Calculated properties

Formula  Case  Method  Remark  Result
V_O near the a-La2O3/a-SiO2 interface  3.1 Å from interface 1 in a-La2O3, coordinated by 4 La  HISS  one site in one model; one charge is only metastable; the glass itself may hold the carrier; not converged with the cell's size; a charge may be bound only by the small cell; the same calculation in HSE06 missed its lab check  transition level above valence band of amorphous La2O3 (-1/-2) 5.40 eV
V_O near the a-La2O3/a-HfO2 interface  3.2 Å from interface 2 in a-HfO2, coordinated by 3 Hf  HSE06 hybrid DFT  one site in one model; a metastable level; this method missed its lab check  transition level above valence band of amorphous La2O3 (+1/0) 3.45 eV; transition level below conduction band of amorphous La2O3 (+1/0) 1.27 eV; transition level above valence band of amorphous HfO2 (+1/0) 4.20 eV; transition level below conduction band of amorphous HfO2 (+1/0) 1.36 eV